Computed values

a (100)-oriented NbCu$_{2}$Au$_{15}$In$_{2}$ surface (space group Pm) was studied in r2SCAN meta-GGA, where its γ$_{surf}$ equals 0.86 J/m².
Within r2SCAN meta-GGA, Ba$_{7}$ZnIr$_{8}$F$_{48}$ (space group P1) is found to have a bulk modulus B$_{0}$ of 38 GPa.